First-principles data

SiH₂(ads) → SiH(ads) + H(ads) on the Ru(101̄1) surface by RPBE//rev-vdW-DF2 (remark: not checked against measurements) => reaction energy relative to isolated adsorbed species, without coadsorbate interactions -0.82 eV
CH₃NH(ads) → CH₃N(ads) + H(ads) on the Mo(110) surface by r2SCAN+rVV10//rev-vdW-DF2 (remark: not checked against measurements) => reaction energy relative to isolated adsorbed species, without coadsorbate interactions -1.12 eV